Computed values

Q: What does r2SCAN+U give for MnAg2Cl6 (No. 14)?
A: The net magnetization is 0.33 μB/atom.

Q: What does r2SCAN give for GdPb4Sb3O13 (No. 160)?
A: The net magnetization is 0.33 μB/atom.